Simulation summary

According to r2SCAN+rVV10, a Cl atom (bonded to O and Zr of the surface; accepting an H bond from O) of reacted Cl2 (split into Cl (on Zr) and ClHO (with OH from the slab, on Zr)) on hydroxylated monoclinic ZrO2(-111), with 4.5 bridging OH per nm² (coverage 0.75 per nm²) (remark: other products may be lower) has a bond length Cl-O (to the surface) of 1.71 Å, a bond length Cl-Zr (to the surface) of 2.86 Å, a hydrogen-bond length from H to its acceptor (accepted from O) of 2.55 Å and a height above the adsorbate-free surface's top heavy atom of 1.2 Å. At the r2SCAN+rVV10 level, a Cl atom (bonded to O and Zn of the surface) of reacted Cl2 (split into Cl (on Zn) and Cl (on O and Zn)) on clean a-InGaZnO4 slab (0.86 nm⁻² coverage) (remark: one small patch, and a learned potential made the glass; other products may be lower) shows a bond length Cl-O (to the surface) of 1.69 Å, a bond length Cl-Zn (to the surface) of 2.46 Å and a height above the adsorbate-free surface's top heavy atom of -1.0 Å.